Simulation summary

GaSBr [Pmn2₁, #31] by optB88-vdW -> formation energy -1.0 eV per atom
CaAs₃ [C2/m, #12] by MS0 (remark: doubtful: it includes the strain energy of another functional's geometry) -> formation energy -0.6 eV per atom
K₂PbHgCl₆ [R3, #146] by r2SCAN meta-GGA -> formation energy -1.5 eV per atom
HgAs2 [Fmmm] by RPA@r²SCAN (remark: doubtful: it includes the strain energy of another functional's geometry) -> formation energy 0.3 eV per atom
Sn₂BO₃Br [P321, #150] by r2SCAN meta-GGA -> formation energy -1.7 eV per atom
Bi2SO6 [C2/c] by r2SCAN meta-GGA -> formation energy -1.5 eV per atom
ordered ScSe₀.₅Te₀.₅ [R3̄m, #166] by DFT-LDA -> formation energy -1.5 eV per atom
Ga3AlP2N2 [Amm2] by PET-OMat-S (machine-learned potential) -> formation energy -0.4 eV per atom
Pd₂SiGeS₈ [P1̄, #2] by r²SCAN+D3(BJ) -> formation energy -0.5 eV per atom
TiWGe₂Si₂ [F222, #22] by HSE06 hybrid DFT -> formation energy -0.3 eV per atom
ordered Mg₀.₅Zn₀.₅Se [Pmc2₁, #26] by MS0 (remark: doubtful: it includes the strain energy of another functional's geometry) -> formation energy -1.0 eV per atom
K4Cu4SeS3 [Imm2] by PET-MAD-S 1.6 (machine-learned potential) -> formation energy -0.9 eV per atom
BaSrCa₂O₄ [Cmmm, #65] by DFT (PBEsol) -> formation energy -2.8 eV per atom
BaSrAlNbO₆ [F4̄3m, #216] by r2SCAN meta-GGA -> formation energy -3.3 eV per atom
Ca₆Ni₂PdIn₃ [Cmmm, #65] by r2SCAN meta-GGA -> formation energy -0.3 eV per atom
Zr3RhGa3Ge2 [P-62m] by DFT (PBEsol) -> formation energy -0.7 eV per atom
ZrNiAgAl [P-6m2] by HSE06 hybrid DFT (remark: doubtful: it includes the strain energy of another functional's geometry) -> formation energy -0.3 eV per atom
BaAg₂SiS₃Se [Cm, #8] by SevenNet-0 (machine-learned potential) -> formation energy -0.9 eV per atom
K₂MoCl₄Br₂ [I4/mmm, #139] by HSE06 hybrid DFT -> formation energy -1.5 eV per atom
W₂TiMoSi₄ [Pm, #6] by MACE-MPA-0 (machine-learned potential) -> formation energy -0.3 eV per atom
AuZn₂Al₆ [P6̄2m, #189] by MACE-MPA-0 (machine-learned potential) -> formation energy 0.0 eV per atom
InB₃P₃Sb [R3m, #160] by r2SCAN meta-GGA -> formation energy 0.1 eV per atom
Y6Sb3TeSe2 [C2/m] by DFT (PBEsol) -> formation energy -1.5 eV per atom
Nb₂Ni₂SiGe [Imma, #74] by DFT-LDA -> formation energy -0.6 eV per atom
InAlTe₃ [C2/m, #12] by MACE-MPA-0+D3(BJ) (machine-learned potential) -> formation energy -0.2 eV per atom
CaTiPt₂Ga [I4̄m2, #119] by HSE06 hybrid DFT -> formation energy -0.9 eV per atom
NbWMo₂Si₈ [Pmmm, #47] by r2SCAN meta-GGA -> formation energy -0.4 eV per atom
ZrIrLiAl [F4̄3m, #216] by SevenNet-l3i5 (machine-learned potential) -> formation energy -0.7 eV per atom
Pb3SeO4I2 [Amm2] by MS-B86bl -> formation energy -0.7 eV per atom
NbSnPt₂Se₈ [P2/m, #10] by optB88-vdW -> formation energy -0.4 eV per atom
Mg₂NiPd [Fm3̄m, #225] by DFT-LDA -> formation energy -0.4 eV per atom
BaInPdCd [R3m] by r²SCAN+SOC -> formation energy -0.5 eV per atom